Calculated properties

## trigonal Hf<sub>2</sub>N<sub>2</sub>S (01-11)/triclinic CaGe<sub>2</sub>O<sub>5</sub> (10-1) interface
r2SCAN+rVV10 with HSE06 band edges results
VBO (film relative to the substrate): 2.93 eV
CBO (film relative to the substrate): 0.00518 eV

## fluorite CaF<sub>2</sub> (111)/monoclinic B<sub>4</sub>C (010)
r2SCAN+rVV10 results
shortest distance across the interface: 1.43 angstrom

## rhombohedral BaSnF6(01-12) with a cubic Si(100) overlayer, lattice match 3
r2SCAN+rVV10 results
work of separation: 0.816 J m⁻²
shortest distance across the interface: 1.64 angstrom
interface dipole Δ: 0.247 eV

## trigonal CaMg<sub>2</sub>As<sub>2</sub> (10-11)/cubic BaSnO<sub>3</sub> (100) interface, fit 2
r2SCAN+rVV10 with HSE06 band edges results
VBO (film relative to the substrate): 2.70 eV
CBO (film relative to the substrate): 1.96 eV

## rhombohedral NaRhO<sub>2</sub> (10-14)/cubic NaCl (100) interface
r2SCAN+rVV10 with HSE06 band edges results
VBO (film relative to the substrate): 2.98 eV
CBO (film relative to the substrate): -0.456 eV

## Ba0.5Sr0.5HfO3/SrSn0.25Ti0.75O3 on SrSnO3(001)
a dielectric-dependent hybrid + SOC results
remark: this method failed a lab check: barrier for electrons
CBO (second layer relative to the first layer): -1.88 eV

## cubic Nb<sub>3</sub>Ge (100) deposited on orthorhombic Ta<sub>3</sub>I<sub>7</sub> (001)
r2SCAN+rVV10 with HSE06 band edges results
remark: this method failed a lab check: a barrier's change between two metals on one substrate
n-type barrier height: 0.506 eV
p-type barrier height: 0.736 eV

## orthorhombic BaBr<sub>2</sub> (100)/cubic Lu<sub>2</sub>O<sub>3</sub> (110)
r2SCAN+rVV10 results
work of separation: 0.701 J m⁻²
shortest distance across the interface: 2.39 angstrom
interface dipole Δ: 1.06 eV

## cubic Ir (100) deposited on orthorhombic Zn<sub>2</sub>SnO<sub>4</sub> (001) [spinel (100)]
r2SCAN+rVV10 with HSE06 band edges results
remark: this method failed a lab check: a barrier's change between two metals on one substrate
n-type barrier height: 0.577 eV
p-type barrier height: 2.24 eV

## monoclinic MoO<sub>2</sub> (10-1)/monoclinic Hf<sub>2</sub>Te (100)
r2SCAN+rVV10 results
work of separation: 2.35 J m⁻²
shortest distance across the interface: 2.02 angstrom
Φ(film) − Φ(substrate): 2.00 eV

## hexagonal AuSn (10-11)/tetragonal TiAlN<sub>2</sub> (001) [rock salt (100)]
r2SCAN+rVV10 results
work of separation: 1.69 J m⁻²
shortest distance across the interface: 2.39 angstrom
Φ(film) − Φ(substrate): 2.96 eV

## P63mc GaN(0001)A on P63/mmc WSe2(0001)
r2SCAN+rVV10 results
work of separation: 0.610 J m⁻²
shortest distance across the interface: 2.82 angstrom
interface dipole Δ: 0.459 eV

## cubic Lu<sub>2</sub>O<sub>3</sub> (100)/rhombohedral ZnPdF<sub>6</sub> (01-12) interface
r2SCAN+rVV10 with HSE06 band edges results
VBO (film relative to the substrate): 2.23 eV
CBO (film relative to the substrate): 4.04 eV

## LaW on amorphous ZrO2
r²SCAN results
remark: a learned potential made the glass; this method failed a lab check: effective work function on HfO₂
effective workfunction Φ<sub>eff</sub>: 3.52 eV

## tetragonal Sr<sub>2</sub>ZnN<sub>2</sub> (001)/cubic Si (100) interface
r2SCAN+rVV10 with HSE06 band edges results
VBO (film relative to the substrate): -0.141 eV
CBO (film relative to the substrate): 0.364 eV

## fcc Cu (110)/trigonal Te (10-10)
r2SCAN+rVV10 results
remark: this method failed a lab check: work of separation
work of separation: 1.82 J m⁻²